Simulation summary

PBEsol predicts that V$_4$Fe$_5$Al(110) surface (P4/mmm) (6.0 Å film) has a net spin moment of 0.05 μB per atom.
r²SCAN+rVV10 predicts that CsFeGaF$_6$(11$\bar{2}$0) surface (P312) (5.4 Å film) has a net spin moment of 0.44 μB per atom.
r2SCAN gives a (11$\bar{2}$0) thin film of PtAu$_3$ (about 7 Å thick ({110} on the underlying cubic axes), with Ni for the outermost Au) a net spin moment of 0.34 μB per atom.
r2SCAN gives MnFeCo$_5$ (P2/m) a net spin moment of 2.22 μB per atom.
PBEsol predicts that RhCoPt$_2$(11$\bar{2}$0) surface (R$\bar{3}$m) (8.1 Å film) has a net spin moment of 0.63 μB per atom.
HISS gives the (010) surface of Pd13Ni2 (P-1) (12.6 Å film) a net spin moment of 0.52 μB per atom.
PBEsol gives FePd$_3$Cu(001) surface (Cmcm) (3.9 Å film) a net spin moment of 0.88 μB per atom.
mBEEF predicts that the (10-10) surface of Fe3As (P63/mmc) (13.0 Å film) has a net spin moment of 1.92 μB per atom.
HSEsol predicts that CoAuIn(11$\bar{2}$0) surface (P3m1) (4.4 Å film) has a net spin moment of 0.63 μB per atom.
PBEsol predicts that MnCo$_5$(101) surface (P4/mmm) (7.1 Å film) (remark: doubtful) has a net spin moment of 1.35 μB per atom.
PBEsol gives CrIr$_2$(10$\bar{1}$0) surface (P$\bar{6}$2m) (12.4 Å film) a net spin moment of 0.23 μB per atom.
LDA+U+SOC gives NiGeO$_3$ (R$\bar{3}$) a net spin moment of 0.40 μB per atom.
rev-vdW-DF2 gives a two-dimensional crystal of Mg$_2$VBr$_6$ (C2/m) (1 layer) a net spin moment of 0.33 μB per atom.
PBEsol predicts that Fe$_2$Ir (C2/m) (remark: doubtful: it relaxed to a cell whose proportions differ from the given one's by over 8%) has a net spin moment of 1.52 μB per atom.
PBEsol+SOC gives CaPdMnGe$_2$ (I$\bar{4}$m2) a net spin moment of 0.64 μB per atom.
LDA gives Rh4CoAl5 (P4/mmm) a net spin moment of 0.00 μB per atom.